{"formula": "RbLiPb2S3", "sg": "Cm, monoclinic", "xc": "HSE12s+SOC", "conduction-band effective mass [mₑ]": 0.69}
{"formula": "Cu2Al3", "sg": "P-3m1, trigonal", "case": "(10-10) biaxial strain, ε = -1.6%", "xc": "DFT (PBEsol)", "volume per atom [Å³/atom]": 14.3}